Computed values

| compound | symmetry | method | calculated density [g/cm^3] | ΔE vs. competing phases [meV per atom] | cohesive energy [eV atom⁻¹] | density of states at the Fermi energy [per eV per atom] |
|---|---|---|---|---|---|---|
| YMnIn | Amm2 | r²SCAN | 6.03 | 27 | 3.64 | 0.33 |